Calculated properties

Within PBE, the (11-20) surface plane of BeNaAs (P6_3/mmc) (film thickness 9.6 Å) is found to have a surface energy of 0.99 J m-2. Within HSE06@PBE, MgCaF4 (P4/mmm) is found to have a theoretical bandgap of 8.58 eV. Rb2SnBr5Cl (I4mm) was studied in PBE, where its mass density equals 3.691 g/cm^3, its average distance from each atom to its closest neighbor equals 2.879 Å, its a equals 7.741 Å, its length of lattice vector c equals 10.88 Å, its mean nearest-neighbour distance of Cl equals 2.485 Å and its mean nearest-neighbour distance of Br equals 2.648 Å. A N_C center (next to 3 Nb and 1 Si) in NbSiC2 (P6_3mc) (sublattice concentration 1/16) was studied in r²SCAN+D3(BJ)-ATM, where its substitution energy E_sub equals -1.93 eV.